First-principles data

r2SCAN+rVV10 gives Bi2Se3 in Cm (remark: without LO-TO splitting) a top optical phonon of 161 cm⁻¹. In experiments on Bi2Se3 (R-3m), the highest zone-centre phonon is 180 cm⁻¹ (bulk A1g(2) mode, cooled in He-flow cryostat, Raman scattering).